| formula | system | functional | remark | result |
|---|---|---|---|---|
| the gas-phase dissociative electron attachment e⁻ + SiFClBr → SiFCl⁻ + Br | - | PBE0-D3(BJ)//ωB97X-D3(BJ) | not checked against measurements | thermochemical threshold E_th(0 K) 1.34 eV |
| decomposition of NH2* to NH* + H* over silicon-terminated tetragonal MoSi2(112) with preadsorbed nitrogen (9.7 atoms/nm²) | cell cross-section 1.24 nm^2 | r2SCAN+rVV10//rev-vdW-DF2 | the same calculation in rev-vdW-DF2 missed its lab check on clean surfaces' barriers; the surface itself rearranges; the layer has a lower arrangement that the search missed; the barrier may be too high, as the path starts above the reactants' lowest state; may include a further rebuilding of the surface; the barrier may be too low, as DFT didn't follow the whole path | energy barrier for the surface reaction from the adsorbed initial state 2.00 eV |
| H–Si(111) (one Si–H bond per top-layer atom) | O atom (bonded to Ru; one of 2 alike) of intact adsorbed RuO4, surface coverage 0.87 nm⁻² | PBEsol ΔSCF on r2SCAN+rVV10 geometries | not checked against measurements; at best metastable, as a reacted form is lower; a bond of the surface opens; less sure, as electrons probably drifted into a level that the hole pulls down | ΔE_B(O 1s) relative to Ru-bonded O in RuO4 gas -4.50 eV |
| clean molybdenum (110) surface | tris(dimethylamino)(methyl)silane adsorbed, surface cell area 1.12 nm², p = 10 Pa | transition-state theory on optB88-vdW//r2SCAN+rVV10 | not checked against measurements | log10 θ_eq of the intact molecule at 250 °C, neglecting reactions -4.0 |
| amorphous In-Ga-Zn oxide (In:Ga:Zn = 1:1:4) | Ga atom (with a share of the trapped electrons; neighbours O at 1.84, 1.96 and 2.08 Å; nearest metal Zn at 2.41 Å; 2.56 Å from the defect) at interstitial H (charge -1; as a hydroxyl; nearest metals Zn at 2.2 Å, Zn at 2.4 Å, Zn at 2.4 Å, Ga at 2.6 Å and In at 2.9 Å) | DFT (r2SCAN) | a learned potential made the glass; it may ionize in a larger cell; metals trap two of the electrons, and in HSE06 such forms are almost never as stable as charge +1 | increase in s-electron count within the atomic sphere relative to the same atom without the defect 0.14 |
| amorphous oxide of Ga and Zn in the atomic ratio 2:1 | Ga atom (bonded to 4 O; 3.58 Å from the defect) at an O vacancy holding one H (charge -1; as H on metal; the missing O was bonded to 2 Ga and 2 Zn; nearest metals Ga at 1.1 Å, Ga at 1.7 Å, Zn at 2.5 Å, Ga at 3.2 Å and Zn at 3.4 Å) | LAK on r2SCAN geometries | such values missed their lab check; a learned potential made the glass; metals trap two of the electrons, and in HSE06 such forms are almost never as stable as charge +1; includes a lasting rearrangement of the glass | ⁷¹Ga NMR quadrupolar coupling parameter C_Q 22.6 MHz |
| pair of neutral Ne and Fe atoms in vacuum | lowest electronic state found, relative to the separated-atom limit | scalar-relativistic LDA | not checked against measurements | interatomic potential at 0.45 Å 714.9 eV; interatomic potential at 0.5 Å 510.3 eV; interatomic potential at 0.6 Å 279.0 eV; interatomic potential at 0.7 Å 166.2 eV; interatomic potential at 0.8 Å 104.3 eV; interatomic potential at 0.9 Å 65.99 eV |
| clean copper (111) surface | reaction HfCp2Me2 → C12H15Hf* + H* (by C-H scission; HfCp2Me2 = bis(cyclopentadienyl)dimethylhafnium), surface cell area 0.88 nm², p = 10 Pa | transition-state theory on rev-vdW-DF2//r2SCAN+rVV10 | this method missed its lab check on sticking probabilities; assumes that the H is carried off; with estimated vibrations | base-10 logarithm of the per-site net rate in s⁻¹ at 150 °C, assuming no competing reactions -9.1; base-10 logarithm of the per-site net rate in s⁻¹ at 250 °C, assuming no competing reactions -7.7; base-10 logarithm of the per-site net rate in s⁻¹ at 350 °C, assuming no competing reactions -6.8; base-10 logarithm of the per-site net rate in s⁻¹ at 450 °C, assuming no competing reactions -6.1 |
| TiO2 (anatase, 8 f.u. cell, 1 Sn in place of Ti) | (101) film at +2% biaxial strain, space group Cm, the ideal anatase cell's axes | DFT (LDA) | the same calculation in PBEsol on the r2SCAN+rVV10 structure missed its lab check | ε_∞ along a 6.53; ε_∞ (E ∥ b) 6.26; high-frequency relative permittivity parallel to the c axis 5.96 |
| F⁻ + SnF3·THF channel in gas-phase DEA to the adduct SnF4·THF | thf: tetrahydrofuran | ωB97M-V//ωB97X-D3(BJ) | not checked against measurements | thermochemical threshold E_th(0 K) 1.45 eV |
| first intermediate in the aqueous cleavage of the Si-Si bond of SiF2-Si on an edge of a ten-atom cage cut from silicon and capped with H, as on a (100) face (a cluster model of silicon) by water | 3 further explicit waters, in pure water, associative path; at this point: adduct | ωB97M-V/SMD//B3LYP-D4 | - | WBI(Si–Si_leaving) 0.89; IAO partial charge of the central Si 1.22 e; net atomic charge of the leaving Si from IAO population analysis -0.04 e; Wiberg bond order (WBO) of the new silicon–oxygen bond 0.67 |
| Ta_5 cluster on the clean m-HfO2(-111) surface | lowest total energy among the structures sampled, no cluster-surface reaction | DFT (PBEsol) | the same calculation in r2SCAN+rVV10 missed its lab check | E_form per atom (vs. bulk metal) 2.30 eV; E_b = (E_slab + n E_atom − E_cluster/slab)/n 6.63 eV |
| SiFI(ads) → SiI(ads) + F(ads) on Si-terminated NbSi2(10-12) | - | harmonic transition-state theory on optB88-vdW//rev-vdW-DF2 | the same calculation in rev-vdW-DF2 missed its lab check on barriers; the surface itself rearranges | decadic logarithm of the forward rate coefficient in s⁻¹ at 200 °C 8.4; decadic logarithm of the forward rate coefficient in s⁻¹ at 300 °C 9.1; decadic logarithm of the forward rate coefficient in s⁻¹ at 400 °C 9.6 |
| am-InGaZnO4 | O atom (bonded to 3 In and 1 Ga; 3.10 Å from the defect) at interstitial H (charge -1; as H on metal; nearest metals Ga at 1.8 Å, In at 2.0 Å, Ga at 2.9 Å, In at 2.9 Å and In at 3.0 Å) | HSE06 on r2SCAN geometries | such values missed their lab check; a learned potential made the glass; usually not the lowest form at this charge | ¹⁷O quadrupole coupling constant (C_Q) -1.80 MHz |
| clean Cu(111) vs. amorphous HfO2 with 6.7 OH/nm² | initial uptake of HfI4 after the inhibitor butanethiol (100 Pa; a layer with a one-molecule gap in each cell wherever it stays), precursor pressure of 10 Pa | transition-state theory on optB88-vdW//r2SCAN+rVV10 (no better than guessing on published processes) | r2SCAN+rVV10 missed its lab check on sticking probabilities; first steps on ideal surfaces, not a film's selectivity; one patch of a glass that a learned potential made; the limits are for a further step that takes 1 s or no time; this approach missed its lab check on selectivity; uptake on Cu(111) is rough; uptake on HfO2 is rough | lower bound on the orders of magnitude by which uptake is faster on Cu(111) than on HfO2 at 150 °C -19.6; lower bound on the orders of magnitude by which uptake is faster on Cu(111) than on HfO2 at 250 °C -19.1; upper limit of the log10 uptake-rate ratio Cu(111)/HfO2 at 150 °C -12.6; upper limit of the log10 uptake-rate ratio Cu(111)/HfO2 at 250 °C -11.3 |
| cleavage of the CF2I–I bond in gas-phase CF2I2 | - | B2GP-PLYP-D3(BJ)//ωB97X-D3(BJ) | not checked against measurements | bond cleavage energy at 0 K 1.96 eV |